| Compound | Space group | System | Method | Remark | Highest zone-center phonon [cm-1] |
|---|---|---|---|---|---|
| rhombohedral C$_2$SiTi | R3m | same cell size and shape as GeSiC$_2$ | PBE | without LO-TO splitting | 929 |